{"formula": "RbKTl2I4", "sg": "P2/m", "xc": "r²SCAN+rVV10", "energy above hull [meV/atom]": 18, "cohesive energy [eV/atom]": 2.73, "density [g/cm³]": 4.90, "formation energy with spin-orbit coupling [eV/atom]": -1.144}
{"formula": "Fr2KYI6", "sg": "Fm-3m", "xc": "r²SCAN+rVV10 shifted to the HSE06 gap", "refractive index at long wavelengths": 1.84, "electronic permittivity": 3.40, "refractive index at 589 nm": 1.90, "Abbe number": 21, "onset of direct absorption at 1 per μm [eV]": 4.52, "theoretical onset above band gap [eV]": 0.21}
{"formula": "TaBS", "sg": "P-3m1", "xc": "r²SCAN+rVV10", "interband ε2 (3 eV)": 12, "interband ε2 (5 eV)": 11}
{"formula": "Ca3Ni8Pt", "sg": "R-3m", "xc": "r²SCAN", "log moment slope with log volume": 1.29, "hydrostatic bulk modulus [GPa]": 122}